At the r2SCAN meta-GGA level, hexagonal TiCu [P6_3/mmc] shows a D(E) averaged from about 0.2 eV below to about 0.2 eV above EF of 0.956 states/eV per atom, an average band velocity magnitude at EF of 2.242 10⁵ m/s, an electron spin polarization in an energy window around EF of -32.51 % and a largest local spin magnetic moment μ_spin of 0.742 Bohr magnetons.
At the MACE-MPA-0 (machine-learned potential) level, orthorhombic ScPb2NbO6 [Amm2] (-1.5% biaxial strain in the (100) plane) shows an E_strained − E_unstrained of 3.111 meV per atom and a mean in-plane stress σ∥ (positive = tensile) of -2.400 GPa.